{"compound": "clean (110) surface of tungsten", "system": "MoCl5 adsorbed on a full inhibitor layer of FC6H4NH2 (bound by FC6H4NH2 → C6H5NF* + ½ H2; 2.7 per nm²), 1.48 nm² cell", "method": "r2SCAN+rVV10", "remark": "not checked against measurements; it binds more strongly between the inhibitors; the adsorbed precursor is ionized, so this holds only at about one per cell", "molecular E_ads, negative for exothermic adsorption [eV]": -1.82}